Simulation summary

crystal; symmetry; functional; net magnetic moment μ [Bohr magnetons per atom]
orthorhombic Y-In compound Y₃In₅; Cmcm, orthorhombic; r2SCAN; 0.0
Tl2Cu2ZrTe4; C222; r2SCAN+rVV10; 0.0
monoclinic barium vanadium oxide Ba₃V₄O₁₃; C2/c, monoclinic; r2SCAN; 0.0
monoclinic calcium lead zinc oxide Ca₈PbZn₇O₁₆; Cm, monoclinic; r2SCANh; 0.0